When UHCl6 [P-1] is calculated with HSE06, the theoretical smallest direct band-gap energy Eg,dir is 3.60 eV.